DFT results

With HSE06 ΔSCF on r²SCAN+rVV10 geometries, we obtain for an O atom (in CrHO3; bonded to Cr; one of 2 alike) of the adsorbed product of the step O-CrO2Cl* + H2O → O-CrO2(OH)* + HCl (earlier: CrO2Cl2 binds at O-H and loses Cl as HCl) on α-cristobalite SiO2(101) surface with 4.9 single silanol groups per nm² (at a coverage of 0.61/nm²) (remark: its lab check passed, but had no case like this; the product may have lower forms; less sure, as electrons probably drifted into a level that the hole pulls down) an EB(O 1s) (adsorbate-free surface E_vac = 0, calibrated to one experimental line) of 537.41 eV and a ΔEB(O 1s) relative to the substrate line of -0.54 eV.

With HSE06, we obtain for Ti on Ga's site next to interstitial O in β-Ga2O3 (C2/m) (charge 0, spin 1/2, on the Ga site with 6 O at a mean 2.00 Å, about C1 symmetry, nucleus: Ga with 4 O at 1.83 to 1.90 Å, 2.38 Å from the atom with the most spin) (remark: this charge is never the stable one) a ⁶⁹Ga nuclear quadrupole coupling eQV_zz/h of 24.9 MHz, a nuclear quadrupole coupling asymmetry η of 0.44, a net unpaired spin inside the atomic Voronoi polyhedron of -0.004 electrons, a local s-channel spin population (PAW-sphere projection) of -0.002 electrons and a p contribution to the site's PAW-sphere spin magnetisation of -0.004 electrons.

With r²SCAN+rVV10, we obtain for polar orthorhombic (Pca21) ZrO2 with uncompensated vacancies on 1.56% of the O sites ((111) film at -2% biaxial strain, Zr32O63 cell, uniform polarization reversal through the tetragonal structure) (remark: not checked against measurements) a ΔEsw (switching barrier) of 32.7 meV per formula unit, a relative energy of the reversed state (initial state = 0, dopants not redistributed) of -1.7 meV per formula unit, a ferroelectric polarization Ps along c, half of the total reversal 2P_s of 59.3 μC/cm² and an out-of-plane spontaneous polarization of 35.4 μC/cm².

With PW6B95-D3(BJ)//ωB97X-D3(BJ), we obtain for gas-phase protolytic ligand exchange between Ti(CH3)Cl3 and CH3CH(CH3)OH forming Ti(CH3CH(CH3)O)Cl3 and CH4 (remark: the same calculation in ωB97M-V missed its lab check on activation energies) an enthalpy of activation at 298 K (singlet pathway, from separated reactants) of 28.5 kJ mol⁻¹.

Calculations on a Cl atom (bonded to W, and to Hf of the surface) of intact adsorbed WCl6 on non-crystalline HfO2 carrying 6.7 OH per nm² of surface (at a coverage of 0.84/nm²) with r²SCAN on r²SCAN+rVV10 geometries (remark: one small patch, and a learned potential made the glass; at best metastable, as a reacted form is lower; a bond of the surface opens) yield a Bader atomic charge q(Cl) in the electronic ground state of -0.53 e, a Q_Bader of Cl (final state, incl. core-hole charge) of 0.04 e and an adsorbate Bader electron gain in the core-hole state (overstates charge transfer) of 0.16.

Calculations on PtCl2(CO)2 adsorbed on Si-terminated PtSi(011) (b < a < c) precovered with 5.7 Cl nm⁻² (surface cell area 1.58 nm²) with rev-vdW-DF2 (remark: this method missed its lab check on clean surfaces) yield an adsorbate binding energy (negative = attractive) of -0.42 eV.

With DD-RSH-CAM, we obtain for Re on Al's site in YAG (Y3Al5O12) (Ia-3d) (on the 16a site with 6 O neighbours at a mean 1.92 Å) a FWHM at room temperature of the luminescence from electron capture by a centre of charge +2 of 0.83 eV.

With r²SCAN+rVV10//rev-vdW-DF2, we obtain for the splitting of surface-bound (CH3)3CNH2 into surface-bound CH3C(CH2)(CH3)NH2 and H on the rhodium (111) surface already carrying 1.9 ethylcyclopentadienyl ligands per square nanometer (surface cell area 1.57 nm²) (remark: the same calculation in rev-vdW-DF2 missed its lab check on clean surfaces' barriers; the slab's lower magnetic state isn't used) a transition-state energy relative to the adsorbed reactant of 0.74 eV.

Calculations on a substitutional scandium impurity at the hafnium site paired with a substitutional nitrogen impurity at the oxygen site in HfZrO4 (hafnium zirconium oxide) (Pc) (polar orthorhombic phase, Hf and Zr in alternate (001) planes, charge +1, spin 1/2, on the O site with 2 Hf and 1 Zr at a mean 2.11 Å, about C1 symmetry, nucleus: Sc with 6 O at 2.00 to 2.27 Å and 1 N at 2.08 Å, part of the defect, 2.08 Å from the atom with the most spin) with DD-PBE0 on HSE06 geometries yield a net unpaired spin inside the atomic Voronoi polyhedron of 0.001 electrons.

Calculations on the recoil ejection of NH3 from the surface of a-Si3N4 with NH2 and NH (reconstructed) + 3.4 HCl nm⁻² (1.16 nm² cell, 0 K, one simulation of a 4.206 eV kick along the outward normal to the whole NH3 unit, which is anchored by 1 N-Si bond and whose N sits 2.00 Å below the top atom) with r²SCAN molecular dynamics (remark: may be off, as the trajectory didn't conserve energy well; a learned potential made the glass) yield a potential energy gain after 125.02 fs of 3.15 eV.

Calculations on the band of the N-C stretch of CH3 bonded to N (mixed with the N-C stretch of CH2 bonded to C and N; C-C stretch of CH3 bonded to C; the higher in wavenumber of 2 such; 2 modes per cell) at the reacting site after the step Ge-H* + Hf(NEtMe)4 → Ge-Hf(NEtMe)3* + HNEtMe on H–Ge(100)(2×1) with one Ge–H bond per dimer atom (cell area 1.3 nm²) with PBEsol (remark: not checked against measurements; the product may have lower forms) yield an IR band intensity per simulation cell (electric field along the surface normal) of 6.5 km/mol.

Calculations on an ordered monolayer of the silanetriol C11H24O3Si (O-H* + R-Si(OH)3 → O-Si(OH)2R* + H2O, R = undec-10-enyl) on 4H-SiC(0001), with one OH on each top Si atom (3.49 × 10¹⁴ molecules/cm², 2 per cell) with rev-vdW-DF2 (remark: this kind of calculation missed its lab check; on the hexagonally stacked one of this polytype's two terraces; such tilts were far too large; the silanes aren't cross-linked) yield a tail tilt ⟨θ⟩ from the surface normal of 48 °.

Calculations on cleavage fracture on a (10-10) plane decorated with Fe_Al substitutional defects in AlN (aluminum nitride) (P63mc) (wurtzite phase, Fe areal density 1.62 nm⁻², i.e. 1 per 4 in-plane primitive cells, no net charge, cleavage between atomic layers separated by 1.79 Å, mixed Al/N termination on each side) with PBEsol on rescaled r²SCAN geometries (remark: not checked against measurements; may depend on the slab's thickness) yield a change in relaxed work of separation per Fe atom (bulk-to-surface segregation energy, negative if embrittling) of -0.73 eV, a relative change in relaxed work of separation with respect to the pure crystal of -4.0 % and an ideal work of separation to form two relaxed surfaces of 4.50 J/m².

With RPBE, we obtain for Si substituting for Mo at the Σ5 (310)[001] symmetric tilt grain boundary in bcc Mo (1 Si/(0.31 nm² GB), tension ⊥ GB, T = 0 K, fixed lateral cell, 52-site bicrystal, min. width 5.2 Å, GB–GB distance 13 Å, ε vs. clean bicrystal length, tension > 0) (remark: not fully relaxed) a normal stress at 15% strain of 16.3 GPa and a normal stress at 18% strain of 12.8 GPa.

Calculations on a vacant oxygen site paired with a substitutional lanthanum impurity at the aluminum site in α-Al2O3 (charge +1, spin 1/2, about C1 symmetry, nucleus: Al with 5 O at 1.74 to 1.98 Å, 3.86 Å from the atom with the most spin) with HSE06 (remark: the isotropic part lacks core polarization) yield a ²⁷Al Fermi contact coupling A_iso of 24.4 MHz and a ²⁷Al anisotropic hyperfine constant b (A∥ = a + 2b) of 3.94 MHz.

Calculations on one NO molecule in non-crystalline SiBCN with 8 atom % H (represented by Si28B24N54C8H10) (at one cell's bottleneck, in a ring of 5 Si, 2 B and 7 N atoms, centred 1.27 Å from the nearest atom of the undisturbed glass, closest contact N to H 2.08 Å) with r²SCAN on r²SCAN+rVV10 geometries (remark: not checked against measurements; the glass is a bond-switching model; the search can miss sites where the gas takes an electron or reacts; for the intact gas, which may also react with the glass; a structure isn't fully relaxed; another electronic state may be lower) yield an energy barrier for diffusion along the easiest path through the glass (highest point minus lowest-energy site) of 1.20 eV.